First-principles data

Cs₃H₂I₃ (P1̄, no. 2) | r2SCAN+rVV10 | H-site Vzz 2.93 ×10²¹ V/m² | asymmetry parameter η of the H EFG tensor 0.07 | magnitude of the H quadrupole coupling constant 0.203 MHz | highest-frequency H NQR line 0.155 MHz
Ca2Zn2Sn (Immm) | DFT (r2SCAN) | Ca-site Vzz 1.37 ×10²¹ V/m² | asymmetry parameter η of the Ca EFG tensor 0.58 | magnitude of the Ca quadrupole coupling constant 1.35 MHz | highest-frequency Ca NQR line 0.278 MHz | Zn-site Vzz 1.18 ×10²¹ V/m² | asymmetry parameter η of the Zn EFG tensor 0.53
ordered Mg₀.₅Zn₁.₅Cu (Cmcm, no. 63) | DFT (r2SCAN) | Mg-site Vzz -1.62 ×10²¹ V/m² | asymmetry parameter η of the Mg EFG tensor 0.84 | magnitude of the Mg quadrupole coupling constant 7.81 MHz | highest-frequency Mg NQR line 2.12 MHz | Cu-site Vzz -3.33 ×10²¹ V/m² | asymmetry parameter η of the Cu EFG tensor 0.22
BiCa₄SbN (I4mm, no. 107) | r2SCAN+rVV10 | Bi-site Vzz -6.44 ×10²¹ V/m² | asymmetry parameter η of the Bi EFG tensor 0.00 | magnitude of the Bi quadrupole coupling constant 65.7 MHz | highest-frequency Bi NQR line 11.0 MHz | N-site Vzz 1.31 ×10²¹ V/m² | asymmetry parameter η of the N EFG tensor 0.00
β-AgMgSb (P4/nmm, no. 129) | DFT (r2SCAN) | Sb-site Vzz 6.14 ×10²¹ V/m² | asymmetry parameter η of the Sb EFG tensor 0.00 | magnitude of the Sb quadrupole coupling constant 80.7 MHz | highest-frequency Sb NQR line 24.2 MHz
NiLaBN (P4/nmm, no. 129) | DFT (r2SCAN) | La-site Vzz 0.72 ×10²¹ V/m² | asymmetry parameter η of the La EFG tensor 0.00 | magnitude of the La quadrupole coupling constant 3.61 MHz | highest-frequency La NQR line 0.774 MHz | Ni-site Vzz 3.67 ×10²¹ V/m² | asymmetry parameter η of the Ni EFG tensor 0.00
YAlSi (P-6m2) | DFT (r2SCAN) | Si-site Vzz -0.42 ×10²¹ V/m² | asymmetry parameter η of the Si EFG tensor 0.00
Sn₂Zr₄CN (P3̄m1, no. 164) | DFT (r2SCAN) | Sn-site Vzz -28.9 ×10²¹ V/m² | asymmetry parameter η of the Sn EFG tensor 0.00 | C-site Vzz 0.18 ×10²¹ V/m² | asymmetry parameter η of the C EFG tensor 0.00 | N-site Vzz -0.14 ×10²¹ V/m² | asymmetry parameter η of the N EFG tensor 0.00
PbHgNa₂ (Cmcm, no. 63) | DFT (r2SCAN) | Na-site Vzz -0.57 ×10²¹ V/m² | asymmetry parameter η of the Na EFG tensor 0.64 | magnitude of the Na quadrupole coupling constant 1.44 MHz | highest-frequency Na NQR line 0.769 MHz | Pb-site Vzz -32.5 ×10²¹ V/m² | asymmetry parameter η of the Pb EFG tensor 0.39
C₇H₅CuN₃O₂ (Pnma, no. 62) | r2SCAN+rVV10 | Cu-site Vzz -7.08 ×10²¹ V/m² | asymmetry parameter η of the Cu EFG tensor 0.37 | magnitude of the Cu quadrupole coupling constant 37.7 MHz | highest-frequency Cu NQR line 19.3 MHz | O-site Vzz 11.1 ×10²¹ V/m² | asymmetry parameter η of the O EFG tensor 0.97
NbTi₂Si (P4/mmm, no. 123) | DFT (r2SCAN) | Ti-site Vzz -3.71 ×10²¹ V/m² | asymmetry parameter η of the Ti EFG tensor 0.01 | magnitude of the Ti quadrupole coupling constant 22.1 MHz | highest-frequency Ti NQR line 4.74 MHz | Nb-site Vzz -4.04 ×10²¹ V/m² | asymmetry parameter η of the Nb EFG tensor 0.00
GaYCl₄ (C2/c, no. 15) | r2SCAN+rVV10 | Y-site Vzz -4.38 ×10²¹ V/m² | asymmetry parameter η of the Y EFG tensor 0.32 | Ga-site Vzz -2.84 ×10²¹ V/m² | asymmetry parameter η of the Ga EFG tensor 0.34 | magnitude of the Ga quadrupole coupling constant 11.7 MHz | highest-frequency Ga NQR line 5.98 MHz
Ag₂Mg₃La₂ (C2/m, no. 12) | DFT (r2SCAN) | La-site Vzz 4.13 ×10²¹ V/m² | asymmetry parameter η of the La EFG tensor 0.43 | magnitude of the La quadrupole coupling constant 20.6 MHz | highest-frequency La NQR line 4.33 MHz | Ag-site Vzz 10.7 ×10²¹ V/m² | asymmetry parameter η of the Ag EFG tensor 0.22
BiAg₃Se₃ (R3c, no. 161) | r2SCAN+rVV10 | Se-site Vzz 15.4 ×10²¹ V/m² | asymmetry parameter η of the Se EFG tensor 0.50
LaMg2Pd2Ga2 (R-3m) | DFT (r2SCAN) | La-site Vzz -3.04 ×10²¹ V/m² | asymmetry parameter η of the La EFG tensor 0.00 | magnitude of the La quadrupole coupling constant 15.2 MHz | highest-frequency La NQR line 3.25 MHz | Mg-site Vzz 0.10 ×10²¹ V/m² | asymmetry parameter η of the Mg EFG tensor 0.00
IrLa₂SrO₆ (P2₁/c, no. 14) | DFT (r2SCAN) | La-site Vzz -16.4 ×10²¹ V/m² | asymmetry parameter η of the La EFG tensor 0.55 | magnitude of the La quadrupole coupling constant 81.6 MHz | highest-frequency La NQR line 16.9 MHz | Sr-site Vzz -4.17 ×10²¹ V/m² | asymmetry parameter η of the Sr EFG tensor 0.16
Ga₄Pd₅Ca₂ (Fmmm, no. 69) | DFT (r2SCAN) | Ca-site Vzz 1.36 ×10²¹ V/m² | asymmetry parameter η of the Ca EFG tensor 0.86 | magnitude of the Ca quadrupole coupling constant 1.34 MHz | highest-frequency Ca NQR line 0.265 MHz | Ga-site Vzz -9.04 ×10²¹ V/m² | asymmetry parameter η of the Ga EFG tensor 0.48
CaZrTaIr2 (I-4m2) | DFT (r2SCAN) | Ca-site Vzz 1.72 ×10²¹ V/m² | asymmetry parameter η of the Ca EFG tensor 0.00 | magnitude of the Ca quadrupole coupling constant 1.70 MHz | highest-frequency Ca NQR line 0.364 MHz | Zr-site Vzz 11.8 ×10²¹ V/m² | asymmetry parameter η of the Zr EFG tensor 0.00
Cu2MnAlSe4 (I-4) | DFT (r2SCAN) | Mn-site Vzz -0.76 ×10²¹ V/m² | asymmetry parameter η of the Mn EFG tensor 0.00 | magnitude of the Mn quadrupole coupling constant 6.07 MHz | highest-frequency Mn NQR line 1.82 MHz | Al-site Vzz 0.02 ×10²¹ V/m² | Se-site Vzz 6.58 ×10²¹ V/m²
Cu₃Ti₃N (Fd3̄m, no. 227) | DFT (r2SCAN) | Ti-site Vzz -4.57 ×10²¹ V/m² | asymmetry parameter η of the Ti EFG tensor 0.53 | magnitude of the Ti quadrupole coupling constant 27.3 MHz | highest-frequency Ti NQR line 5.68 MHz | N-site Vzz -0.33 ×10²¹ V/m² | asymmetry parameter η of the N EFG tensor 0.00
Fe₂CrV₆ (P3̄m1, no. 164) | DFT (r2SCAN) | Cr-site Vzz -0.38 ×10²¹ V/m² | asymmetry parameter η of the Cr EFG tensor 0.00 | magnitude of the Cr quadrupole coupling constant 1.37 MHz | highest-frequency Cr NQR line 0.684 MHz | Fe-site Vzz 0.12 ×10²¹ V/m² | asymmetry parameter η of the Fe EFG tensor 0.00
BiAgTl₂Cl₆ (P2₁/c, no. 14) | r2SCAN+rVV10 | Tl-site Vzz -3.08 ×10²¹ V/m² | asymmetry parameter η of the Tl EFG tensor 0.39 | Ag-site Vzz 1.42 ×10²¹ V/m² | asymmetry parameter η of the Ag EFG tensor 0.81 | Bi-site Vzz 1.12 ×10²¹ V/m² | asymmetry parameter η of the Bi EFG tensor 0.87
Os₄LaAs₁₂ (Im3̄, no. 204) | DFT (r2SCAN) | La-site Vzz 0.00 ×10²¹ V/m² | As-site Vzz -14.9 ×10²¹ V/m² | asymmetry parameter η of the As EFG tensor 0.44 | magnitude of the As quadrupole coupling constant 112 MHz | highest-frequency As NQR line 57.8 MHz
Ga₆Fe₆Ca (Immm, no. 71) | DFT (r2SCAN) | Ca-site Vzz -0.27 ×10²¹ V/m² | asymmetry parameter η of the Ca EFG tensor 0.95 | magnitude of the Ca quadrupole coupling constant 0.263 MHz | highest-frequency Ca NQR line 0.051 MHz